According to LDA, Al2CS (space group I-42d) has a V/N of 15.0 Å³ per atom.